Computed values

## oxygen vacancy near the SiO2/Si(110) interface, 5.1 Å from interface 1 in a-SiO2, coordinated by 2 Si
TASK results
remark: one site in one model; shallow levels aren't counted
stable charge state throughout the Si band gap: 0.00 e